According to r²SCAN, the Ni6In2N(111) surface (#225) (13.0 Å thin film) has an average distance from each atom to its closest neighbor of 2.056 Å, a slab thickness between the outermost nuclei of 11.58 Å and a shortest nearest-neighbor distance of 1.844 Å.
According to r²SCAN, the (11-20) surface of AuInSb (P3m1) (10.1 Å film) has an average distance from each atom to its closest neighbor of 2.766 Å, a slab thickness between the outermost nuclei of 8.259 Å and a shortest nearest-neighbor distance of 2.737 Å.
At the HSE level, the PbCd2Se3(010) surface (#15) (6.2 Å thin film) shows an average distance from each atom to its closest neighbor of 2.765 Å, a slab thickness between the outermost nuclei of 4.007 Å and a shortest nearest-neighbor distance of 2.685 Å.
According to r²SCAN, the CaPdAgZn(11-20) surface (#160) (6.6 Å thin film) has an average distance from each atom to its closest neighbor of 2.674 Å, a slab thickness between the outermost nuclei of 4.516 Å and a shortest nearest-neighbor distance of 2.498 Å.
According to GGA-PBEsol, a (001) film of RhSb (about 10 Å thick, with As for the outermost Sb) has an average distance from each atom to its closest neighbor of 2.550 Å, a thickness excluding van der Waals radii of 7.925 Å and a shortest interatomic distance between a substituted site and the remainder of the film of 2.495 Å.
According to r²SCAN, the (100) surface of Mg4CuZn (I422) (16.4 Å film) has an average distance from each atom to its closest neighbor of 2.682 Å, a slab thickness between the outermost nuclei of 15.01 Å and a shortest nearest-neighbor distance of 2.576 Å.
At the r²SCAN level, the (010) surface of In5N2As2Sb (Cm) (6.0 Å film) shows an average distance from each atom to its closest neighbor of 2.342 Å, a slab thickness between the outermost nuclei of 5.270 Å and a shortest nearest-neighbor distance of 2.082 Å.
At the HSE level, the (001) surface of In2SnO5 (Cmcm) (15.7 Å film) shows an average distance from each atom to its closest neighbor of 2.049 Å, a slab thickness between the outermost nuclei of 13.77 Å and a shortest nearest-neighbor distance of 1.951 Å.
According to r²SCAN, the CaRuGa2(11-20) surface (#166) (4.2 Å thin film) has an average distance from each atom to its closest neighbor of 2.565 Å, a slab thickness between the outermost nuclei of 2.666 Å and a shortest nearest-neighbor distance of 2.414 Å.
At the r²SCAN level, the (110) surface of MgPtNiAl (F-43m) (12.8 Å film) shows an average distance from each atom to its closest neighbor of 2.559 Å, a slab thickness between the outermost nuclei of 11.26 Å and a shortest nearest-neighbor distance of 2.460 Å.
According to HSE, the CsTlZn2Sb2(11-20) surface (#164) (6.8 Å thin film) has an average distance from each atom to its closest neighbor of 2.886 Å, a slab thickness between the outermost nuclei of 5.623 Å and a shortest nearest-neighbor distance of 2.511 Å.
According to HSE, the ScWN3(010) surface (#11) (6.9 Å thin film) has an average distance from each atom to its closest neighbor of 1.866 Å, a slab thickness between the outermost nuclei of 5.461 Å and a shortest nearest-neighbor distance of 1.726 Å.
At the HSE level, the CaAlAsO(11-20) surface (#186) (7.8 Å thin film) shows an average distance from each atom to its closest neighbor of 2.008 Å, a slab thickness between the outermost nuclei of 6.447 Å and a shortest nearest-neighbor distance of 1.695 Å.
At the GGA-PBEsol level, the YbFe4Ge2(100) surface (#136) (3.5 Å thin film) shows an average distance from each atom to its closest neighbor of 2.292 Å, a slab thickness between the outermost nuclei of 3.149 Å and a shortest nearest-neighbor distance of 2.133 Å.
At the r²SCAN level, the IrNi3(110) surface (#123) (7.3 Å thin film) shows an average distance from each atom to its closest neighbor of 2.418 Å, a slab thickness between the outermost nuclei of 5.570 Å and a shortest nearest-neighbor distance of 2.377 Å.
At the GGA-PBEsol level, a thin (010)-oriented layer of NbW (approximately 11 Å thick, {100} in cubic notation, with molybdenum replacing the outermost tungsten) shows an average distance from each atom to its closest neighbor of 2.657 Å, a thickness excluding van der Waals radii of 9.732 Å and a shortest interatomic distance between a substituted site and the remainder of the film of 2.474 Å.
According to HSE, the BaZnSe2(101) surface (#84) (12.8 Å thin film) has an average distance from each atom to its closest neighbor of 2.627 Å, a slab thickness between the outermost nuclei of 11.05 Å and a shortest nearest-neighbor distance of 2.310 Å.
At the GGA-PBEsol level, a thin (311)-oriented layer of AuAl2 (approx. thickness 13 Å, In instead of the outermost Al) shows an average distance from each atom to its closest neighbor of 2.588 Å, a thickness excluding van der Waals radii of 12.44 Å and a shortest interatomic distance between a substituted site and the remainder of the film of 2.743 Å.
At the r²SCAN level, the Hf3Fe2In(110) surface (#123) (12.9 Å thin film) shows an average distance from each atom to its closest neighbor of 2.679 Å, a slab thickness between the outermost nuclei of 11.12 Å and a shortest nearest-neighbor distance of 2.470 Å.
According to r²SCAN, the (11-20) surface of AgCu3Al2 (P3m1) (5.5 Å film) has an average distance from each atom to its closest neighbor of 2.451 Å.
At the GGA-PBEsol level, a thin (110)-oriented layer of NiAu2Zn (approx. thickness 8 Å, Pd instead of the outermost Au) shows an average distance from each atom to its closest neighbor of 2.462 Å, a thickness excluding van der Waals radii of 6.162 Å and a shortest interatomic distance between a substituted site and the remainder of the film of 2.503 Å.
According to r²SCAN, the Pd5Zn(10-10) surface (#189) (8.2 Å thin film) has an average distance from each atom to its closest neighbor of 2.649 Å, a slab thickness between the outermost nuclei of 6.781 Å and a shortest nearest-neighbor distance of 2.617 Å.
At the r²SCAN level, the TiNb2Ru3(110) surface (#123) (10.7 Å thin film) shows an average distance from each atom to its closest neighbor of 2.638 Å, a slab thickness between the outermost nuclei of 9.006 Å and a shortest nearest-neighbor distance of 2.527 Å.
According to r²SCAN, the CoCu3Al6(11-20) surface (#156) (4.1 Å thin film) has an average distance from each atom to its closest neighbor of 2.424 Å, a slab thickness between the outermost nuclei of 2.228 Å and a shortest nearest-neighbor distance of 2.338 Å.
According to r²SCAN, the CaYAuAg(110) surface (#216) (10.1 Å thin film) has an average distance from each atom to its closest neighbor of 2.978 Å, a slab thickness between the outermost nuclei of 8.097 Å and a shortest nearest-neighbor distance of 2.915 Å.
At the r²SCAN level, the In2TeS4(100) surface (#87) (3.6 Å thin film) shows an average distance from each atom to its closest neighbor of 2.501 Å, a slab thickness between the outermost nuclei of 2.337 Å and a shortest nearest-neighbor distance of 2.455 Å.
At the GGA-PBEsol level, the SmPdP(11-20) surface (#194) (6.2 Å thin film) shows an average distance from each atom to its closest neighbor of 2.555 Å, a slab thickness between the outermost nuclei of 4.279 Å and a shortest nearest-neighbor distance of 2.348 Å.
At the r²SCAN level, the Ga3BN2P2(11-20) surface (#156) (8.3 Å thin film) shows an average distance from each atom to its closest neighbor of 1.868 Å, a slab thickness between the outermost nuclei of 8.127 Å and a shortest nearest-neighbor distance of 1.400 Å.
At the GGA-PBEsol level, the (001) surface of Fe5Co6Ga (Immm) (6.0 Å film) shows an average distance from each atom to its closest neighbor of 2.395 Å, a slab thickness between the outermost nuclei of 4.026 Å and a shortest nearest-neighbor distance of 2.365 Å.
At the r²SCAN level, the Ti2NbIn(110) surface (#225) (11.6 Å thin film) shows an average distance from each atom to its closest neighbor of 2.772 Å, a slab thickness between the outermost nuclei of 9.539 Å and a shortest nearest-neighbor distance of 2.734 Å.
According to HSE, the Cs2LiSb(010) surface (#63) (13.1 Å thin film) has an average distance from each atom to its closest neighbor of 3.173 Å, a slab thickness between the outermost nuclei of 12.65 Å and a shortest nearest-neighbor distance of 2.598 Å.
According to GGA-PBEsol, the HfTiSi4(110) surface (#22) (4.2 Å thin film) has an average distance from each atom to its closest neighbor of 2.455 Å, a slab thickness between the outermost nuclei of 3.045 Å and a shortest nearest-neighbor distance of 2.389 Å.